Calculated properties

| formula | case | method | remark | result |
|---|---|---|---|---|
| monoclinic HfO2(-111) hydroxylated to 2.3 OH/nm² at terminal sites and 2.3 OH/nm² at bridging sites | reaction O-[C3H9Si]* + Ru(EtCp)2 → O-Ru(EtCp)* + [C3H9Si]EtCp (Ru(EtCp)2 = bis(ethylcyclopentadienyl)ruthenium) at a full inhibitor layer of (dimethylamino)trimethylsilane (bound by SiMe3(NMe2) + H* → SiC3H9* + C2H7N; 3.1 per nm²), 1.31 nm² supercell | ωB97M-V//r²SCAN+rVV10 | not checked against measurements; from a constrained structure, not a true saddle | transition-state level, with the zero of energy at the separated reactants 5.40 eV |
| OH-terminated amorphous Al2O3 (7.2 OH nm⁻²) | diethylzinc adsorbed on a full inhibitor layer of (dimethylamino)trimethylsilane (bound by SiMe3(NMe2) + H* → SiC3H9* + C2H7N; 2.7 per nm²), less one molecule per cell,, 1.11 nm² supercell | optB88-vdW//r²SCAN+rVV10 | not checked against measurements; one patch of a glass that a learned potential made; the slab has a lower form | adsorption energy of the intact molecule, negative when bound -1.28 eV |
| bare tungsten(110) | reaction Hf(NMe2)4 → C8H23HfN4* + H* (by C-H scission; Hf(NMe2)4 = tetrakis(dimethylamido)hafnium) at a full inhibitor layer of dichlorodimethylsilane (bound by SiMe2Cl2 → SiC2H6* + 2 Cl*; 2.0 per nm²), less one molecule per cell,, lateral cell area 1.48 nm², under 10 Pa of gas | transition-state theory on optB88-vdW//r²SCAN+rVV10 | not checked against measurements; with estimated vibrations | Arrhenius activation energy for reaction from the adsorbed state (250 °C) 0.21 eV; base-10 logarithm of the unimolecular rate constant from the adsorbed state in s⁻¹ at 250 °C 6.5; decadic logarithm of the reverse reaction rate constant, k in s⁻¹, at 250 °C 10.1; log10 of the reaction probability at 250 °C -2.9 |
| TiN (100), bare | reaction [C2H6N]* + Mo(CO)6 → [C2H6N]Mo(CO)5* + CO at a full inhibitor layer of bis(dimethylamino)dimethylsilane (bound by SiMe2(NMe2)2 → SiC4H12N* + C2H6N*; 1.1 per nm²), 1.78 nm² supercell | rev-vdW-DF2//r²SCAN+rVV10 | not checked against measurements; other bonds change too | energy change of reaction from isolated reactants to adsorbed products -0.24 eV; reaction energy including product desorption, relative to the separated reactants 0.79 eV |
| bare ruthenium(0001) | bis(cyclopentadienyl)dimethylhafnium adsorbed on a full inhibitor layer of butanethiol (bound by BuSH → C4H9S* + ½ H2; 5.7 per nm²), 1.57 nm² supercell | transition-state theory on optB88-vdW//r²SCAN+rVV10 | not checked against measurements; with estimated vibrations | log10[k_des,mol (s⁻¹)] at 150 °C 10.4; log10[k_des,mol (s⁻¹)] at 250 °C 11.9; log10[k_des,mol (s⁻¹)] at 350 °C 12.8 |
| bare Cu(110) | HfCl4 adsorbed on a full inhibitor layer of aniline (bound by aniline → C6H6N* + ½ H2; 3.7 per nm²), less one molecule per cell,, 1.08 nm² cell | r²SCAN+rVV10 | not checked against measurements | adsorption energy of the intact molecule, negative when bound -2.65 eV |
| OH-terminated amorphous SiO2 (4.1 OH nm⁻²) | reaction O-H* + Ru(EtCp)2 → O-Ru(EtCp)* + EtCpH (Ru(EtCp)2 = bis(ethylcyclopentadienyl)ruthenium) at a full inhibitor layer of (dimethylamino)dimethyl(octyl)silane (bound by SiMe2(nOct)(NMe2) + H* → SiC10H23* + C2H7N; 2.8 per nm²), lateral cell area 1.45 nm², under 10 Pa of gas | transition-state theory on ωB97M-V//r²SCAN+rVV10 | not checked against measurements; from a constrained structure, not a true saddle; one patch of a glass that a learned potential made; the final products' energy is unknown; the slab has a lower form; with estimated vibrations | log10 of the net rate per site in s⁻¹ at 150 °C, ignoring competing reactions -81.8; log10 of the net rate per site in s⁻¹ at 250 °C, ignoring competing reactions -66.7; log10 of the net rate per site in s⁻¹ at 350 °C, ignoring competing reactions -56.5 |